{"formula": "Ti5Ge3/InP (110) interface", "xc": "r²SCAN", "interface energy per unit area [J m⁻²]": 0.29}
{"formula": "Mo2GaC (0001) [P63/mmc] deposited on NbSi2 (0001) [P6222]", "xc": "r²SCAN+rVV10", "work of separation [J m⁻²]": 5.03, "shortest interatomic distance across the interface [Å]": 2.48, "work function of Mo2GaC minus that of NbSi2 [eV]": 0.53}